hexagonal niobium disilicide, (0001) face, outermost layer NbSi2, subsurface NbSi2
functional: r2SCAN meta-GGA
vertical relaxation of surface niobium (negative towards the centre of the slab): -0.04 Å
vertical relaxation of surface silicon (negative towards the centre of the slab): 0.03 Å

UPdGe (Pnma), (101) face, outermost layer U2PdGe, subsurface PdGe
functional: r2SCAN meta-GGA
vertical relaxation of surface uranium (negative towards the centre of the slab): -0.05 Å
vertical relaxation of surface palladium (negative towards the centre of the slab): -0.32 Å
vertical relaxation of surface germanium (negative towards the centre of the slab): -0.07 Å

Bi4Ge3O12 (I-43d), (110) surface, ending in O over half a plane of Bi, O and Ge
functional: r2SCAN meta-GGA
vertical relaxation of surface oxygen (negative towards the centre of the slab): -0.30 Å

MgHg2Cd2Se5 (I-4m2), (100) face, outermost layer MgHg2Cd2Se5, subsurface MgHg2Cd2Se5
functional: r2SCAN+rVV10
vertical relaxation of surface magnesium (negative towards the centre of the slab): -0.46 Å
vertical relaxation of surface mercury (negative towards the centre of the slab): -0.57 Å
vertical relaxation of surface cadmium (negative towards the centre of the slab): -0.55 Å

beta-calcium nitride, (10-11) face, outermost layer Ca, subsurface N, Ca and N
functional: r2SCAN meta-GGA
vertical relaxation of surface calcium (negative towards the centre of the slab): -0.90 Å

CaPb2UO6 (P2_1/c), (10-1) face, outermost layer O, subsurface O
functional: r2SCAN meta-GGA
vertical relaxation of surface oxygen (negative towards the centre of the slab): -0.22 Å

Cu4TiS4 (I-42m), (102) surface, ending in Cu4TiS4 over Cu4TiS4
functional: r2SCAN meta-GGA
vertical relaxation of surface titanium (negative towards the centre of the slab): 0.07 Å

BaRuRhGe2 (I-4m2), (001) face, outermost layer a half-occupied layer of Ba, subsurface Ge
functional: r2SCAN meta-GGA
vertical relaxation of surface barium (negative towards the centre of the slab): -0.36 Å

CdIn2SnAs4 (I-42m), (101) face, outermost layer a half-occupied layer of Cd, subsurface As
functional: r2SCAN+rVV10
vertical relaxation of surface cadmium (negative towards the centre of the slab): -0.95 Å

YAsS (Pnma), (010) surface, ending in YAsS over YAsS
functional: r2SCAN meta-GGA
vertical relaxation of surface yttrium (negative towards the centre of the slab): -0.33 Å
vertical relaxation of surface arsenic (negative towards the centre of the slab): 0.09 Å
vertical relaxation of surface sulfur (negative towards the centre of the slab): 0.17 Å

ordered Rb0.5Li0.5Br (Cmcm), (001) face, outermost layer a half-occupied layer of Br, subsurface RbLiBr
functional: r2SCAN+rVV10
vertical relaxation of surface bromine (negative towards the centre of the slab): 0.00 Å

antimony(III) selenide (R-3c), (0001) face, outermost layer Sb, subsurface 3 Se
functional: r2SCAN+rVV10
vertical relaxation of surface antimony (negative towards the centre of the slab): -0.48 Å